DFT results

r²SCAN run on In3TiO6 in R3, rhombohedral (remark: doubtful: it includes the strain energy of another functional's geometry) finished: E_form = -2.10 eV atom⁻¹
WC run on LuNi2B2C (lutetium nickel borocarbide) in I4/mmm, tetragonal (remark: doubtful: it includes the strain energy of another functional's geometry) finished: E_form = -0.53 eV atom⁻¹